Relaxed structures from a DFT study of the gas-phase abstraction TiCl4 + GeH3 → TiCl3 + GeH3Cl

They can include metastable forms and fragments. Learned potentials proposed many of the starting structures.

The products' complex (4 Cl, 1 Ge, 3 H and 1 Ti atoms, doublet), relaxed in ωB97X-D3(BJ):
9
pbc="F F F"
Ti -1.161 0.478 1.347
Cl -1.153 0.247 3.55
Cl 0.216 2.121 0.632
Cl -2.933 0.202 0.049
Cl 0.268 -1.37 0.578
Ge 1.089 -0.495 -1.303
H 2.3 0.315 -0.873
H -0.073 0.273 -1.912
H 1.447 -1.771 -2.067

The reactants' complex (4 Cl, 1 Ge, 3 H and 1 Ti atoms, doublet), relaxed in ωB97X-D3(BJ):
9
pbc="F F F"
Ti 0.37 -0.454 1.753
Cl 0.291 -1.181 3.78
Cl 2.277 0.497 1.428
Cl -1.229 0.966 1.46
Cl 0.13 -2.12 0.405
Ge -0.602 0.895 -2.128
H -1.628 -0.182 -1.736
H 0.699 0.725 -1.323
H -0.308 0.853 -3.64
